Calculated properties

Compound & Space group & System & Functional & Remark & Surface formation energy [J/m²] \\
\hline
Bi(N$_3$)$_3$ (bismuth triazide) & P$\bar{1}$, No. 2 & (111) slab & r2SCAN & - & 0.19 \\
thortveitite-type In2Ge2O7 & C2/m & (20-1) surface & r2SCAN & - & 1.11 \\
LiCa$_4$B$_3$N$_6$(111) & Im$\bar{3}$m, No. 229 & - & r2SCAN & perhaps lowered by a distortion & 1.41 \\
Ag2Ga2TeS3 & C2 & (110) surface & r2SCAN+rVV10 & - & 0.52 \\
Ba$_2$YGaTe$_5$(010) & Cmc2$_1$, No. 36 & - & r2SCAN+rVV10 & - & 0.46 \\
NaTl$_3$Te$_2$(10$\bar{1}$) & C2/m, No. 12 & - & r2SCAN+rVV10 & - & 0.19 \\
AlB2-type thorium disilicide(11$\bar{2}$0) & - & - & r2SCAN & - & 0.96 \\
MnIr$_2$(011) & Immm, No. 71 & - & r2SCAN & - & 2.41 \\
Ag$_2$HgSnTeS$_3$(110) & Cm, No. 8 & - & r2SCAN+rVV10 & - & 0.41 \\
CsAsTe2 & P21/c & (111) surface & r2SCAN+rVV10 & perhaps lowered by a distortion & 0.22 \\
Mn$_2$FeGe$_3$(221) & Cmmm, No. 65 & - & r2SCAN & - & 1.41 \\
Cd$_5$OS$_4$(312) & I$\bar{4}$, No. 82 & - & r2SCAN & - & 0.51 \\